Ti3Al(0001) (P63/mmc)/MoSi2(110) (I4/mmm) interface, lattice match 4; r²SCAN+rVV10; work of separation: 4.26 J/m²; shortest distance across: 2.47 Å; contact potential: -0.0371 eV
P-421c Pd4Se(100) on P-6m2 WC(11-20), fit 2; r²SCAN+rVV10; work of separation: 5.00 J/m²; shortest distance across: 2.22 Å; contact potential: 0.0765 eV
Al(100) (Fm-3m)/CaCN2(11-20) (R-3m) interface, lattice match 4; r²SCAN+rVV10 (remark: this method failed a lab check: work of separation); work of separation: 0.705 J/m²
WSe2(0001) (P63/mmc)/PdF4(110) (Fdd2) interface; r²SCAN+rVV10; work of separation: 0.554 J/m²; shortest distance across: 2.72 Å; interface dipole: -3.51 eV
TiAlN2(001) (P4/mmm) [rock salt (100)]/ScNbO4(110) (P2/c) interface; r²SCAN+rVV10 (remark: this method failed a lab check: work of separation); work of separation: 1.93 J/m²
Cmcm BaPdS2(110) on P63/mmc BN(0001), fit 2; r²SCAN+rVV10; work of separation: 0.314 J/m²; shortest distance across: 3.17 Å; interface dipole: 0.240 eV
Au(111) on a BeO(10−10) (wurtzite structure) substrate; r²SCAN+rVV10 (remark: this method failed a lab check: a work of adhesion's change between two substrates); work of separation: 0.600 J/m²; work of adhesion (at most twice the metal's surface energy): 0.604 J/m²; contact angle: 120 degrees
LaGa2(10-11) (P6/mmm)/NiSi(111) (Pnma) interface; r²SCAN+rVV10; work of separation: 2.90 J/m²; shortest distance across: 2.37 Å; contact potential: -0.832 eV